Calculated properties

At the the study of doping limits (r2SCAN, against HSE06's band edges) level, ZnCd2CaS4 (Pc, No. 7) shows a p-type doping limit above the valence-band top of 0.68 eV.
At the the study of doping limits (r2SCAN+rVV10, against HSE06's band edges) level, IrAlCl6 (C2, No. 5) shows a p-type doping limit above the valence-band top of -1.48 eV and a n-type doping limit below the conduction-band bottom of 0.75 eV.
According to the study of doping limits (r2SCAN+rVV10, against HSE06's band edges), Mg5TeSe2S2 (I-4m2) has a p-type doping limit above the valence-band top of 0.07 eV, a n-type doping limit below the conduction-band bottom of -0.66 eV and a higher doping limit of 0.07 eV.
According to the study of doping limits (r2SCAN, against HSE06's band edges), NbGa4LiCs6S12 (C2, No. 5) has a p-type doping limit above the valence-band top of 0.85 eV and a n-type doping limit below the conduction-band bottom of 0.86 eV.
At the the study of doping limits (r2SCAN, against HSE06's band edges) level, PdSrO3 (Pnma, No. 62) shows a p-type doping limit above the valence-band top of 0.65 eV and a n-type doping limit below the conduction-band bottom of -0.75 eV.
At the the study of doping limits (r2SCAN, against HSE06's band edges) level, ordered Ga0.5Al0.5P (Pmc2_1, No. 26) shows a p-type doping limit above the valence-band top of -0.55 eV, a n-type doping limit below the conduction-band bottom of -0.51 eV and a higher doping limit of -0.51 eV.
At the the study of doping limits (r2SCAN+rVV10, against HSE06's band edges) level, KMgAs (P4/nmm) shows a p-type doping limit above the valence-band top of -0.55 eV, a n-type doping limit below the conduction-band bottom of -0.45 eV and a higher doping limit of -0.45 eV.
At the the study of doping limits (r2SCAN+rVV10, against HSE06's band edges) level, caesium arsenide (P6_3cm, No. 185) shows a p-type doping limit above the valence-band top of 0.23 eV.
According to the study of doping limits (r2SCAN+rVV10, against HSE06's band edges), YCsTe2 (P6_3/mmc, No. 194) has a p-type doping limit above the valence-band top of -0.62 eV and a n-type doping limit below the conduction-band bottom of -1.07 eV.
At the the study of doping limits (r2SCAN+rVV10, against HSE06's band edges) level, hafnium disulphide (R-3m, No. 166) shows a p-type doping limit above the valence-band top of 0.70 eV and a n-type doping limit below the conduction-band bottom of -1.23 eV.
At the the study of doping limits (r2SCAN, against HSE06's band edges) level, HgLu2O4 (C2/m, No. 12) shows a p-type doping limit above the valence-band top of 1.09 eV.
According to the study of doping limits (r2SCAN, against HSE06's band edges), Li2Mg12InGaS16 (P4/mmm) has a p-type doping limit above the valence-band top of 1.06 eV, a n-type doping limit below the conduction-band bottom of 1.06 eV and a lower doping limit of 1.06 eV.
At the the study of doping limits (r2SCAN+rVV10, against HSE06's band edges) level, ordered Mg0.25Hg0.75Te (I-42m, No. 121) shows a p-type doping limit above the valence-band top of -0.03 eV and a n-type doping limit below the conduction-band bottom of -0.20 eV.
At the the study of doping limits (r2SCAN+rVV10, against HSE06's band edges) level, MgSrS2 (R-3m, No. 166) shows a p-type doping limit above the valence-band top of -0.08 eV and a n-type doping limit below the conduction-band bottom of 0.10 eV.
According to the study of doping limits (r2SCAN+rVV10, against HSE06's band edges), InNaTe2 (R-3m, No. 166) has a p-type doping limit above the valence-band top of 0.41 eV and a n-type doping limit below the conduction-band bottom of -0.55 eV.
At the the study of doping limits (r2SCAN, against HSE06's band edges) level, AlInSe3 (Cc, No. 9) shows a p-type doping limit above the valence-band top of 0.41 eV, a n-type doping limit below the conduction-band bottom of 0.06 eV and a lower doping limit of 0.06 eV.
At the the study of doping limits (r2SCAN+rVV10, against HSE06's band edges) level, strontium thiogallate (Fddd, No. 70) shows a p-type doping limit above the valence-band top of 0.08 eV and a n-type doping limit below the conduction-band bottom of 0.50 eV.
At the the study of doping limits (r2SCAN+rVV10, against HSE06's band edges) level, SnBaLi2S4 (I-42m, No. 121) shows a p-type doping limit above the valence-band top of 0.30 eV and a n-type doping limit below the conduction-band bottom of 0.87 eV.
At the the study of doping limits (r2SCAN, against HSE06's band edges) level, pyrochlore Pd2Er2O7 shows a p-type doping limit above the valence-band top of 0.51 eV.
According to the study of doping limits (r2SCAN+rVV10, against HSE06's band edges), ordered Ga0.5Al0.5GeSe (R3m, No. 160) has a p-type doping limit above the valence-band top of -0.66 eV and a n-type doping limit below the conduction-band bottom of 0.37 eV.
According to the study of doping limits (r2SCAN, against HSE06's band edges), Al2Ga4Mg3Te12 (P1, No. 1) has a p-type doping limit above the valence-band top of 0.97 eV, a n-type doping limit below the conduction-band bottom of 0.70 eV and a lower doping limit of 0.70 eV.
According to the study of doping limits (r2SCAN, against HSE06's band edges), ordered Mg0.125Zn0.875O (P3m1, No. 156) has a p-type doping limit above the valence-band top of 0.18 eV and a n-type doping limit below the conduction-band bottom of -1.60 eV.
According to the study of doping limits (r2SCAN, against HSE06's band edges), ordered OsGe0.25Si1.75 (Cc, No. 9) has a p-type doping limit above the valence-band top of -0.42 eV and a n-type doping limit below the conduction-band bottom of -0.06 eV.
According to the study of doping limits (r2SCAN+rVV10, against HSE06's band edges), LiCs2SbCl6 (Fm-3m, No. 225) has a p-type doping limit above the valence-band top of 0.22 eV and a n-type doping limit below the conduction-band bottom of 2.18 eV.
According to the study of doping limits (r2SCAN, against HSE06's band edges), ZnRb2O2 (Ibam, No. 72) has a p-type doping limit above the valence-band top of 0.14 eV and a n-type doping limit below the conduction-band bottom of 0.74 eV.
According to the study of doping limits (r2SCAN+rVV10, against HSE06's band edges), MoTeSe (P-6m2) has a p-type doping limit above the valence-band top of -1.19 eV and a n-type doping limit below the conduction-band bottom of -1.34 eV.
At the the study of doping limits (r2SCAN+rVV10, against HSE06's band edges) level, ordered In0.25Ga0.75Se0.25S0.75 (P6_3/mmc, No. 194) shows a p-type doping limit above the valence-band top of -0.14 eV, a n-type doping limit below the conduction-band bottom of 0.10 eV and a higher doping limit of 0.10 eV.
According to the study of doping limits (r2SCAN, against HSE06's band edges), Ga2MgTe4 (I-4, No. 82) has a p-type doping limit above the valence-band top of 0.67 eV, a n-type doping limit below the conduction-band bottom of 0.68 eV and a lower doping limit of 0.67 eV.